Computed values

Crystal, Space group, Functional, Result, measured
La-Pt-Zn compound La4Pt3Zn, Pmm2, DFT-r2SCAN, crystal density 9.68 g/cm3; signed distance to the hull of all other phases (positive above) 15 meV per atom; cohesive energy Ec 5.31 eV/atom; DOS at the Fermi level 0.80 per eV per atom, -
W-Ru-Ga compound WRu4Ga3, R-3m, DFT-r2SCAN, crystal density 11.95 g/cm3; signed distance to the hull of all other phases (positive above) -69 meV per atom; cohesive energy Ec 5.55 eV/atom; DOS at the Fermi level 0.306 per eV per atom, -
CsMn(CN)3, Fm-3m, DFT-r2SCAN, crystal density 3.48 g/cm3; signed distance to the hull of all other phases (positive above) 95 meV per atom; cohesive energy Ec 5.38 eV/atom; DOS at the Fermi level 0.20 per eV per atom, -
ZrAuCd, P63/mmc, DFT-r2SCAN, crystal density 11.17 g/cm3; signed distance to the hull of all other phases (positive above) -47 meV per atom; cohesive energy Ec 3.85 eV/atom; DOS at the Fermi level 0.49 per eV per atom, -
iron gallium silicide (Fe3GaSi2), P4/mmm, DFT-r2SCAN, crystal density 7.65 g/cm3; signed distance to the hull of all other phases (positive above) 80 meV per atom; cohesive energy Ec 4.51 eV/atom; DOS at the Fermi level 0.39 per eV per atom, -
Nb2C, P-3m1, DFT-r2SCAN, crystal density 7.76 g/cm3; signed distance to the hull of all other phases (positive above) 10 meV per atom; DOS at the Fermi level 0.27 per eV per atom, "density 7.85 g/cm³ (Mo2C type, x-ray)"
MnSb2O6, P-31m, r2SCAN+U, crystal density 5.96 g/cm3; signed distance to the hull of all other phases (positive above) 27 meV per atom, -
Zn3Se2S, Cc, DFT-r2SCAN, crystal density 4.94 g/cm3; signed distance to the hull of all other phases (positive above) 5 meV per atom; cohesive energy Ec 2.95 eV/atom, -